Calculated properties

ferroelectric LiNbO₃, P_Nb center | HSE06 (remark: this charge state isn't settled) | dNN(P–O) at q = -2: 1.62 Å | displacement of P from the lattice site in charge state -2: 0.41 Å
surface reaction H₂O(ads) + O(ads) → 2 OH(ads) on W(110) | harmonic transition-state theory on RPBE//rev-vdW-DF2 | 300 °C reverse rate constant per site at unit coverages, log10(k/s⁻¹): 10.6
ZnO, Li_Zn center, charge -1, atom: Zn with 4 O at 1.93 to 2.01 Å, 3.2 Å from the defect | r2SCAN ΔSCF (remark: such values missed their lab check, which had only other elements) | Zn 2p core-level shift relative to the perfect crystal: -0.51 eV | Zn 2p initial-state CLS vs. defect-free bulk: -0.51 eV | final-state contribution to the Zn 2p core-level shift relative to the perfect crystal: 0.00 eV
CoCp2 adsorbed on fluorinated monoclinic HfO2(-111), with 18.3 F per nm², coverage 0.76 per nm², intact | r2SCAN+rVV10 (remark: the surface is metastable, as it has a lower form; a bond of the surface opens) | closest nonbonded contact between adsorbate H and surface Hf: 3.21 Å | largest change in Co–C bond distance upon adsorption: -0.098 Å | largest adsorption-induced change in C-C bond length: 0.022 Å
the gas-phase reaction Si(NHEt)(NMe2)3 → Si(NMe2)3 + NHEt | a collision-limit estimate on r2SCAN-D4//PBE0-D3(BJ) (remark: not checked against measurements) | upper bound on log10(k∞/s⁻¹) at 200 °C: -23.2 | upper bound on log10(k∞/s⁻¹) at 300 °C: -15.5 | upper bound on log10(k∞/s⁻¹) at 400 °C: -10.1
bare (110)-oriented surface of rutile-structured GeO₂, surface Ge atom (bonded to 6 O; 1.1 Å below the surface's top heavy atom; one of 6 alike) | r2SCAN+rVV10 | min. Ge-O bond distance: 1.79 Å | largest bond length d(Ge–O): 1.99 Å
bare Cu(111) as against amorphous SiO₂ with 4.1 × 10¹⁴ OH/cm², initial uptake of tetrakis(dimethylamido)zirconium after the inhibitor bis(dimethylamino)dimethylsilane (100 Pa; a layer with a one-molecule gap in each cell wherever it stays), precursor at 10 Pa | transition-state theory on r2SCAN+rVV10 (no better than guessing on published processes) (remark: this method missed its lab check on sticking probabilities; first steps on ideal surfaces, not a film's selectivity; one patch of a glass that a learned potential made; the slab has a lower form; this approach missed its lab check on selectivity; uptake on Cu(111) may be too high; uptake on SiO2 may be too high) | log10 of the uptake rate ratio of Cu(111) to SiO₂ at 150 °C: 0.0 | log10 of the uptake rate ratio of Cu(111) to SiO₂ at 250 °C: 0.0 | log10 of the uptake rate ratio of Cu(111) to SiO₂ at 350 °C: 0.0
gaseous fluorodimethylaluminium (AlMe2F), Al atom (bonded to F and 2 C), isolated molecule | PBEsol ΔSCF on r2SCAN+rVV10 geometries (remark: its lab check passed, but lacked some of these elements; its calibration, in a metal, may not carry over) | Al 2p3/2 BE (vs. E_vac, one-point calibration to experiment): 80.40 eV
Si, H_Si center | DD-RSH-CAM (remark: a charge may not be stable; this method missed its lab check) | minimum stable charge q_min: -2 e
4H-SiC, Cr_Si center, 4H polytype, charge 0, spin 1, on the quasi-cubic site of Si, about C3v symmetry, nucleus: Si with 4 C at 1.88 to 1.89 Å, 3.07 Å from the atom with the most spin, mean of 9 alike | DD-PBE0 on HSE06 geometries | Voronoi spin population of the atom: 0.009 electrons
CH₃C(CH₂)CH₂* decomposition to tmm* and H* over Cu(111), tmm: trimethylenemethane | optB88-vdW//rev-vdW-DF2 (remark: not checked against measurements) | reaction energy with each species adsorbed separately: 0.45 eV
dimethylamine adsorbed on an adsorbate-free Ru(0001) surface, coverage 0.99 per nm², intact | RPA@PBEsol//r2SCAN+rVV10 (remark: this method missed its lab check) | adsorption energy, negative when adsorption is favourable: -1.30 eV
dissociative attachment process e + WF₃Cl₃ → Cl⁻ + WF₃Cl₂ in the gas phase | CCSD(T)//ωB97X-D3(BJ) (remark: not checked against measurements; some of this molecule's thresholds have a large triples correction) | 0 K thermochemical threshold energy: -0.94 eV
reaction H2* + Br* → HBr* + H* on Si/Ti-terminated C54-TiSi2(131) (axes a < b < c) | optB88-vdW//rev-vdW-DF2 (remark: the same calculation in rev-vdW-DF2 missed its lab check; DFT didn't follow the whole path; the top lies below the separated reactants or products) | activation energy Ea (reference: reactants adsorbed separately): 1.74 eV
amorphous InGaZnO₄ (a-InGaZnO₄), O atom (bonded to 1 In and 3 Zn; 3.75 Å from the defect) at an O vacancy holding two H (charge +2; as one H on metal and a hydroxyl; the missing O was bonded to 1 Ga and 3 Zn; nearest metals Zn at 1.8 Å, Zn at 1.9 Å, Zn at 2.7 Å, Ga at 3.1 Å and In at 3.4 Å) | r2SCAN (remark: not checked against measurements; a learned potential made the glass; without the cell's charged background, about 0.2 eV higher per unit of positive charge; with the core hole its sign may differ) | initial-state contribution to the O 1s binding energy shift from the average over O atoms in the defect-free film: 0.10 eV | initial-state O 1s core-level binding energy shift relative to the same atom in the defect-free structure: 0.20 eV
amorphous In₂O₃ (a-In₂O₃), In atom (neighbours O at 2.09, 2.10, 2.16 and 2.18 Å; nearest metal In at 3.31 Å; 1.98 Å from the defect) with the most spin in its sphere at an O vacancy (charge +1; the missing O was bonded to 4 In; nearest metals In at 2.0 Å, In at 2.2 Å, In at 2.3 Å, In at 2.7 Å and In at 3.4 Å) | LAK on r2SCAN geometries (remark: a learned potential made the glass; it may ionize in a larger cell; this form is never the stable one in HSE06) | s-like net spin within the atom's PAW radius: 0.061 electrons | p-orbital spin population in the atom's PAW sphere: 0.051 electrons | d-orbital spin population in the atom's PAW sphere: 0.007 electrons